Computed values

| crystal | symmetry | theory | remark | calculated band gap [eV] |
|---|---|---|---|---|
| CsF₆In₂K | Cm, monoclinic | hybrid DFT (HSE06) | - | 3.98 |
| FNdO₆Ta₂ | Imma, orthorhombic | hybrid DFT (HSE06) | 4f levels left out | 4.79 |
| O₁₃Sr₃Ta₄ | P2₁, monoclinic | hybrid DFT (HSE06) | - | 4.45 |
| Ti33N40 | P-1 | DFT (r2SCAN) | - | 0.00 |
| NiPd₅Pt₂ | P4/mmm, tetragonal | DFT (r2SCAN) | - | 0.00 |
| KNaNb₂Te₄ | Pnnm, orthorhombic | hybrid DFT (HSE06) | - | 0.88 |
| RbNa3O2 | R-3m | hybrid DFT (HSE06) | - | 2.32 |
| SnGe2Si2 | I-4 | hybrid DFT (HSE06) | - | 1.05 |